DFT results

crystal; symmetry; case; functional; remark; result
GaBa; I4/mmm; Sn dopant on a Ga site, 6.25% Sn; PBEsol; doubtful: the cells may differ in a second way, such as a distortion that only some of them made, so their differences needn't come from the stated change; DOS within ~0.4 eV of EF 0.715 states/eV per atom
In₂CuNb; P4/mmm; -; HSE06; -; DOS within ~0.4 eV of EF 0.203 states/eV per atom
GaPdY₂(110); Fm3̄m; 5.0 Å film; HSE06; -; calculated Eg 0.0 eV
Mo₃N₂; C2/c; neutral Mo vacancy, 30-atom cell, Mo-rich; PBEsol; -; E_f 0.7 eV
La2Pd6Al; P-3m1; -; PET-OMat-S (machine-learned potential); -; compression modulus 102 GPa
InSb₃STe₅; Cm; -; PET-OMAD-S+D3(BJ) (machine-learned potential); -; lowest optical-branch frequency at the BZ center (negative for an imaginary mode) 42.63 cm⁻¹
Sn₅In; -; film with its surfaces parallel to the (010) planes, about 14 Å thick ({110} on the underlying tetragonal axes); r²SCAN; -; calculated Eg 0.0 eV
CoFe₃La₂As₂N₂; Cm; -; MACE-MPA-0 (machine-learned potential); -; "polycrystalline shear modulus in the Voigt-Reuss-Hill approximation 52.83 GPa; Hill-averaged Young's modulus 133.2 GPa; highest Γ-point phonon frequency of the simulation cell 528.6 cm⁻¹; energy of mixing ΔE_mix (reference states: LaCo₂AsN and LaFe₂AsN, both in space group Cmcm) -2.488 meV atom⁻¹; Poisson's ratio (Hill) 0.261; polycrystalline longitudinal sound velocity 4.544 km/s"
Cs₂BrClF₁₂; R3̄; -; r²SCAN; -; calculated Eg 3.7 eV
CuAg₅; Cm; -; MEAM (force field); -; "polycrystalline shear modulus in the Voigt-Reuss-Hill approximation 34.97 GPa; Hill-averaged Young's modulus 95.46 GPa; Poisson's ratio (Hill) 0.365; polycrystalline longitudinal sound velocity 3.972 km/s; transverse wave speed cT in a polycrystalline solid 1.833 km/s; ΘD (elastic) 243.8 K"
Ni₆SiS₂; I4mm; Ga dopant on a Si site, 1 in 4; PBEsol; -; DOS within ~0.4 eV of EF 0.621 states/eV per atom
PdEuKO₃(100); C2/m; 12.6 Å film; HSE06; -; electron affinity 2.1 eV
Mg2NbPd3; P4/mmm; (101) surface, 11.3 Å film; PBEsol; -; DOS within ~0.2 eV of EF 0.586 states/eV per atom
barium vanadium sulfide; -; film with its surfaces parallel to the (110) planes, about 11 Å thick, with Te for the outermost S; HSE06; doubtful; calculated Eg 0.6 eV
Ga₂InAs₂Sb; Imm2; -; PBEsol; without LO-TO splitting; top zone-centre optical mode 260 cm⁻¹
CaAl2Si2; P63/mmc; neutral Si vacancy, 30-atom cell, from the pure elements; PBEsol; -; E_f 1.6 eV
K₂Rb₂OBr₂; I4/mmm; neutral K self-interstitial, 35-atom cell; r²SCAN; doubtful; "total spin moment per cell 0.489 Bohr magnetons; maximum atom-resolved spin moment 0.019 Bohr magnetons"
YBaBSe₄; P2₁/m; La dopant on a Ba site, 1 in 8; PBEsol; -; substitution energy E_sub 1.1 eV
KGeO₆I; P312; neutral O self-interstitial, 27-atom cell, from the pure elements; HSE06; -; E_f 1.9 eV
BeCdGe2P4; I-4; Cu substituting for Cd, 1 in 5; PBEsol; -; substitution energy E_sub 0.2 eV
SrScPt2Ga2; P-3m1; (10-10) surface, 11.4 Å film; PBEsol; -; E_surf 1.5 J/m^2
SrAu2AgZn2; P-3m1; (10-10) surface, 15.4 Å film; r²SCAN; -; "mean nearest-neighbor separation 2.711 angstrom; slab thickness between the outermost nuclei 13.97 angstrom; shortest interatomic distance 2.554 angstrom"
gallium monoxide(010); Immm; 4.0 Å film; PBEsol+D3; doubtful: it includes the strain energy of another functional's geometry; E_surf 0.7 J/m^2
Nb4GaC3; P63/mmc; -; PET-OMAD-S (machine-learned potential); -; "c44 140.4 GPa; Poisson's ratio (Hill) 0.255"
D019 trititanium aluminide(101̄1); -; 6.7 Å film; r2SCAN+D3(BJ)-ATM; -; WF 4.0 eV
Mg₂KRbSb₂; P4mm; -; r²SCAN; -; compression modulus 23 GPa
CsCl-type zirconium cobalt(110); -; 6.7 Å film; EAM (force field); not the ground state; E_surf 2.0 J/m^2
La₆CN₂(100); P1̄; 10.7 Å film; HSE06; -; calculated Eg 0.0 eV
Hf₂PbCaO₆; Imm2; Ag dopant on a Ca site, 1 in 4; r2SCAN+rVV10; doubtful; "total spin moment per cell 0.186 Bohr magnetons; maximum atom-resolved spin moment 0.019 Bohr magnetons"
Cu4Zn3Al2; P-3m1; -; r²SCAN; -; E_form -0.1 eV atom⁻¹
MoCoNi2Si5; I-4m2; (100) surface, 5.6 Å film; HISS; -; WF 4.7 eV
CuRh₆Mg₅; C2/m; Fe dopant on a Rh site (next to 2 Cu, 6 Mg and 6 Rh), 1 in 12; r²SCAN; -; "DOS within ~0.4 eV of EF 0.650 states/eV per atom; spin polarization near EF -7.01 %; total spin moment per cell 4.048 Bohr magnetons; maximum atom-resolved spin moment 3.321 Bohr magnetons"